We ran r2SCAN ΔSCF on r2SCAN+rVV10 geometries on a surface Mo atom (bonded to O and 10 Mo, and to Cl of the adsorbate; 1.1 Å below the adsorbate-free surface's top heavy atom; one of 3 alike) beside the adsorbed product of the step HfCl4 → HfCl3* + Cl* on Mo(110) surface with a 1/2 ML (2×1) oxygen overlayer in threefold sites (at a coverage of 0.89/nm²) (remark: its lab check passed, but had no case like this; the product may have lower forms) and found that its Mo 3d5/2 core-level binding energy relative to E_F (calibrated against one experimental peak) is 228.10 eV, its Mo 3d5/2 core-level shift with respect to the substrate line is 0.20 eV, its initial-state contribution to the Mo 3d5/2 core-level shift relative to the substrate peak is 0.35 eV and its final-state contribution to the Mo 3d5/2 core-level shift relative to the substrate peak is -0.15 eV.
We ran PBE0-D3(BJ)//ωB97X-D3(BJ) on the gas-phase dissociation SiMe2(OtBu) → SiMe(OtBu) + CH3 (remark: not checked against measurements) and found that its BDE(0 K) is 2.35 eV.
When the gas-phase dissociation SiMe2Br2⁻ → SiMe2Br⁻ + Br is calculated with ωB97M-V//ωB97X-D3(BJ) (remark: not checked against measurements), the dissociation energy at 0 K is 2.67 eV.
When the reaction CoF2(OH)⁺(g) → CoF(OH)(g) + F⁺(g) is calculated with ωB97M-V//ωB97X-D3(BJ) (remark: not checked against measurements; a ground state's spin is unsure), the dissociation energy at 0 K is 8.89 eV.
We ran r2SCAN + T-matrix and Boltzmann transport on carbon-site fluorine in 4H-carborundum (P63mc, #186) (4H polytype, hexagonal (h) C site, neutral, 1 unpaired electron, F relaxed off the site, 1e20 defects/cm³) (remark: this method missed its lab check; leaves out scattering by the defect's spin or reorientation; rough, as a distortion around the defect is nearly unstable) and found that its average defect scattering rate of 2 THz phonons from mass contrast alone is 0.0044 ns⁻¹, its average defect scattering rate of 3 THz phonons from mass contrast alone is 0.023 ns⁻¹, its average defect scattering rate of 4 THz phonons from mass contrast alone is 0.075 ns⁻¹, its average defect scattering rate of 6 THz phonons from mass contrast alone is 0.44 ns⁻¹, its average defect scattering rate of 8 THz phonons from mass contrast alone is 2.4 ns⁻¹ and its average defect scattering rate of 12 THz phonons from mass contrast alone is 2.5 ns⁻¹.
We ran optB88-vdW//rev-vdW-DF2 on cyclo[CH(O)CH2CH2CHCHCH]* + O* → cyclo[CH(O)CH2CHCHCHCH]* + OH* on Rh(111) (remark: the same calculation in rev-vdW-DF2 missed its lab check) and found that its transition-state energy relative to the separately adsorbed reactants is 1.32 eV.
When the elementary step AlHBr* + * → AlH* + Br* on W(110) is calculated with RPBE//rev-vdW-DF2, the activation energy from the adsorbed reactant is 0.60 eV.
When one Kr atom in Si32C16O48H32 model of organosilicate glass (SiCOH) in which one bridge in four is CH2 (at rest in the lowest-energy site of one cell, centered 3.37 Å from the nearest atom of the pristine glass, shortest contact Kr–H 3.39 Å) is calculated with r2SCAN+rVV10 (remark: the glass is a bond-switching model), the krypton partial charge from Bader analysis is 0.00 e, the maximum atomic displacement of the glass is 0.02 angstrom and the host strain energy is 0.00 eV.
We ran PBEsol on HSE06 geometries on a vacancy on the silicon sublattice neighboring germanium-site boron in zinc-blende Si0.5Ge0.5 (an ordered alloy, charge 0, spin 1/2, about Cs symmetry, nucleus: B with 3 Si at 2.03 Å, part of the defect, 4.38 Å from the atom with the most spin) and found that its ¹¹B isotropic HFCC is 0.88 MHz, its A_dip(¹¹B) (A∥ = A_iso + 2A_dip) is 0.84 MHz, its C_Q(¹¹B) is 3.13 MHz and its Voronoi atomic spin population ρ is 0.009 electrons.
We ran HSE06 on a nitrogen interstitial defect in ordered Hf0.5Zr0.5O2 (Pc, #7) (polar orthorhombic phase, Hf and Zr in alternate (001) planes, charge 0, spin 1/2, about C1 symmetry, nucleus: Zr with 7 O at 2.03 to 2.27 Å, 4.58 Å from the atom with the most spin) (remark: the isotropic part is numerically unsure by about 3 MHz; the isotropic part lacks core polarization) and found that its A(⁹¹Zr) principal value (smallest in magnitude) is -4.74 MHz, its ⁹¹Zr hyperfine interaction tensor eigenvalue of second-largest magnitude is -4.83 MHz and its largest-magnitude principal value of the ⁹¹Zr hyperfine tensor is -6.72 MHz.
When bulk ZnO (P63mc) in which silicon occupies 6.25% of the zinc positions (impurity density 2.6×10²¹ cm⁻³) (neutral dopants arranged periodically, fixed undoped r2SCAN cell, without spin-orbit interaction) is calculated with LAK on r2SCAN geometries (remark: not checked against measurements), the shift of the valence band maximum on doping, referenced to the host atomic cores is -0.039 eV, the VBM spectral weight is 67 %, the atom-projected weight of Si at the valence band edge E_V is 0.0 %, the ΔE_C on doping (host-core aligned) is -0.332 eV, the remaining spectral weight at the bottom of the conduction band is 92 % and the proportion of the CBM wavefunction residing on Si is 3.0 %.
We ran r2SCAN on HSE06 geometries on C on O's site in monoclinic ZrO2 (P21/c) (charge +1, spin 1/2, on the O site with 3 Zr at a mean 2.09 Å, about C1 symmetry, nucleus: Zr with 6 O at 2.05 to 2.30 Å and 1 C at 2.50 Å, 2.5 Å from the atom with the most spin) (remark: this charge is never the stable one; the isotropic part is numerically unsure by about 3 MHz; the isotropic part lacks core polarization; in a test radical the isotropic part was over 25% off the all-electron value) and found that its a_iso(⁹¹Zr) is -52.5 MHz.
When 1/2[1-10](110) slip in magnesia (Fm-3m, #225) (biaxially compressed by 2% in the plane) is calculated with LDA on r2SCAN geometries (remark: not checked against measurements), the unstable SFE with out-of-plane relaxation only is 1315 mJ/m².
We ran HSE06 on interstitial B in monoclinic HfO2 (P21/c) (net spin 0 μB at charge +3 and 1 μB at charge +2, in a metastable form at charge +3) (remark: one charge is never the lowest (negative U); such energies were too low in their lab check) and found that its vertical absorption energy for exciting an electron from the defect at charge +2 to the conduction band is 3.64 eV.
When gaseous Al(CH3CH(CH2)CH3)3 is calculated with PBE0-D3(BJ), the Al-C bond length (central atom to ligand) is 1.969 angstrom, the IAO atomic charge at the Al centre is 1.08 e and the partial atomic charge of the central Al by Bader partitioning is 2.28 e.
We ran G0W0 from r2SCAN + r2SCAN relaxation energies on Ru on B's site in zinc-blende BP (F-43m) (remark: less sure for a partly filled d or f shell; not converged with the cell's size; not checked against measurements) and found that its trap level E_t − E_v (0/1+) is 1.26 eV and its acceptor ionization energy (1-/0) is 1.90 eV.
We ran ωB97M-V//ωB97X-D3(BJ) on gaseous ZrHCl3 (name: trichlorohydridozirconium) and found that its energy change on relaxation and rearrangement of the cation after vertical ionization is -1.75 eV and its energy change on structural relaxation of the anion after vertical electron attachment is -0.46 eV.
We ran r2SCAN-D4/SMD//B3LYP-D4 on Ga–O bond cleavage in Ga(OH)2(H2O)-OGa(OH)2(H2O) (a cluster model of Ga2O3) by HF in aqueous solution (3 additional explicit water molecules, 1 M etchant, pathway in which the metal first binds the incoming group) (remark: this method missed its lab check; includes the metal's uptake of water; the metal may hold too few waters; forms with a further bridge, which can be much lower, were left out) and found that its ΔG of the reactant complex vs. separated reactants (25 °C) is -16.2 kJ mol⁻¹, its free energy of the Ga–F bond-forming transition state TS1 relative to the isolated reactants at 25 °C is 9.9 kJ mol⁻¹, its ΔG of the intermediate vs. separated reactants (bond intact, new ligand other than H2O on the metal, 25 °C) is -32.0 kJ mol⁻¹, its relative free energy of TS2 at 25 °C (Ga-O cleavage, separated reactants taken as zero) is -1.0 kJ mol⁻¹ and its Gibbs free energy of the product complex relative to the separated reactants at 25 °C is -22.9 kJ mol⁻¹.
We ran PBEsol at r2SCAN's lattice on oxygen-site nitrogen in bixbyite indium sesquioxide (charge state +2, C1 symmetry) and found that its nitrogen–oxygen bond distance in the defect center is 1.396 angstrom.
We ran r2SCAN+rVV10 on a parallel bilayer of SnS2 on HfS2 with its upper layer shifted 5/6 of the cell's long diagonal from AbC CaB stacking (sites lettered from the bottom, anions in capitals, strained to a common lattice, AbC AbC is at 1/3) (remark: not checked against measurements) and found that its total energy referenced to the AbC AbC stacking order is 47.50 meV per unit cell, its spacing of the atomic planes bounding the van der Waals gap is 3.428 angstrom and its potential step (top vacuum minus bottom vacuum) is 40.6 mV.
We ran LC-ωPBE-D3(BJ)/SMD//B3LYP-D4 with no outer waters on the aqueous conversion of [NbOF2(OH)2(H2O)]⁻ (distorted octahedral, singlet) to [NbOF2(OH)2]⁻ (square pyramidal, singlet) (liquid water as the balancing species) (remark: not checked against measurements) and found that its standard Gibbs free energy change at 25 °C is -2.0 kJ mol⁻¹.
When the dissociative attachment process e + CFBr → Br⁻ + CF in the gas phase is calculated with ωB97M-V//ωB97X-D3(BJ) (remark: not checked against measurements), the thermochemical threshold at 0 K is -0.58 eV.
When the band of the scissor of BH2 bonded to two Ge (one mode per cell) at the reacting site after the step B2H6(g) → BH3* + BH3(g) (at the two atoms of one dimer (bare Ge and bare Ge)) on otherwise H-covered Si(001)-2×1, with its top layer of Ge (slab model with a cell area of 2.4 nm²) is calculated with PBEsol (remark: the product may have lower forms), the harmonic vibrational frequency is 1006 cm⁻¹.
We ran optB88-vdW//rev-vdW-DF2 on NH2CH2CH2N(a) → NHCH2CH2N(a) + H(a) on NiAl(110)-Al/Ni (remark: not checked against measurements) and found that its reaction energy E_rxn, non-interacting separate adsorbates is 0.06 eV.
When F on O's site in ZnInGaO4 (R3m) (on the 3a site with 1 Ga + 3 Zn neighbours at a mean 1.98 Å, with the pure elements as reservoirs) is calculated with rev-vdW-DF2 with HSE06 band edges (remark: not checked against measurements), the ΔH_f (E_F = E_VBM + E_g/2) is -1.83 eV and the thermodynamically stable charge state at E_F = E_VBM + E_g/2 is 1 e.
We ran rev-vdW-DF2 on the reaction Ru(CH2CHCHCH2)(PhEt)(g) + 24 O3(g) → Ru(s) + 12 CO2(g) + 8 H2(g) + 24 O2(g) (PhEt: ethylbenzene) (remark: this method missed its lab check, putting depositions too far uphill) and found that its reaction energy (electronic) is -78.99 eV, its Gibbs free energy of reaction at 200 °C and 1 bar partial pressure of each gas is -92.27 eV, its Gibbs free energy of reaction at 300 °C and 1 bar partial pressure of each gas is -94.83 eV and its Gibbs free energy of reaction at 400 °C and 1 bar partial pressure of each gas is -97.36 eV.
When an O vacancy adjacent to the Si(001)/SiO2 interface in model 2 (0.3 Å into the amorphous SiO2 from interface 1, total charge +1, reaction: among the atoms of Si-H-Si, a step that breaks Si-H and forms Si-Si and O-H) is calculated with r2SCAN (remark: one path at one site in one model; a more direct path may be much lower; only H's modes are counted; not checked against measurements), the zero-point vibrational energy (ZPVE) correction to the forward barrier height, with H is -0.134 eV, the ZPE correction to the forward barrier (D) is -0.095 eV, the ZPE(transition state) − ZPE(final state) for hydrogen is -0.190 eV, the ΔE_ZPE,rev (D) is -0.134 eV, the zero-point energy correction to the reaction energy, with hydrogen is 0.055 eV and the ZPE correction to the reaction energy (D) is 0.039 eV.
We ran r2SCAN+rVV10 on vacancy-compensated La-doped ZrO2 (monoclinic, P21/c) with 6.25% La on cation sites and 1.56% vacancies on O sites (-3% biaxial strain relative to the polar phase's (001) plane, lowest-energy orientation for this phase, one Zr30La2O63 SQS cell) (remark: not checked against measurements) and found that its smallest pseudocubic lattice constant is 4.934 angstrom, its intermediate pseudo-cubic cell parameter is 5.141 angstrom and its longest cell edge in the pseudocubic setting is 5.409 angstrom.
When substitutional Al on Cu sites at the (112)[1-10] symmetric tilt grain boundary of θ-phase CuAl2 (antisite coverage of 1 atom per 0.83 nm²) is calculated with r2SCAN (remark: not checked against measurements; the fracture surfaces are metastable), the E_seg(free surface) − E_seg(interface) per antisite atom in the Rice-Wang model, with E_seg negative if bound and the most stable site on either fracture surface is -0.45 eV, the change in the work of separation per unit area for an antisite atom at its lowest-energy site on either of the two fracture surfaces is -0.09 J m-2 and the ΔE_seg^s, bulk CuAl2 substitutional site → most stable site on either fracture surface, antisite atom (negative if segregation is favored) is -0.65 eV.
When a surface N atom (bonded to 2 Si, and to F of the adsorbate; 2.8 Å below the adsorbate-free surface's top heavy atom) beside reacted F2 (split into F (on N) and F (on Si)) on β-Si3N4(0001) with 6.0 F and 6.0 NH per nm² (at a coverage of 0.67/nm²) is calculated with r2SCAN on r2SCAN+rVV10 geometries (remark: other products may be lower; less sure, as electrons probably drifted into a level that the hole pulls down), the N Bader charge (core-hole state, incl. hole charge) is -0.97 e.
We ran optB88-vdW//rev-vdW-DF2 on splitting of Ti(HF)(NH)F3* into Ti(NH)F3* + HF* on the mixed nitrogen/titanium-terminated TiN(100) surface (remark: the same calculation in rev-vdW-DF2 missed its lab check; freeing the products takes more than this barrier; a reactant or product has no intact minimum) and found that its activation energy from the adsorbed reactant is 0.26 eV.
When molybdenum-site titanium neighboring sulfur-site carbon in 2H-molybdenum(IV) sulfide (P63/mmc, #194) (2H polytype, at the measured lattice, charge -1, Cs symmetry, atom: the defect's C, with 2 Mo, 1 Ti and 1 S as neighbours) is calculated with r2SCAN, the Einstein frequency along the stiffest axis (all other atoms fixed) is 614 cm⁻¹, the ν̃_E (intermediate-stiffness axis, all other atoms fixed) is 597 cm⁻¹ and the lowest principal Einstein frequency of the atom with the rest of the lattice held fixed is 426 cm⁻¹.